DFT results

| compound | case | functional | remark | shortest bond length Si-Ni [Å] | longest bond length Si-Ni [Å] | bond length Si-Si [Å] | bond length Si-O (to the adsorbate) [Å] |
|---|---|---|---|---|---|---|---|
| pristine NiSi(010) in the Pnma setting with b as the smallest lattice parameter | surface Si atom (bonded to 4 Ni and Si, and to O of the adsorbate; 0.1 Å above the adsorbate-free surface's top heavy atom; one of 2 alike) beside reacted acetic acid (split into C2H3O (on Ni and Si) and OH (on Si)), coverage 0.89 per nm² | r²SCAN+rVV10 | the thin slab distorts; the surface is metastable, as it has a lower form; other products may be lower | 2.27 | 2.41 | 2.57 | 1.65 |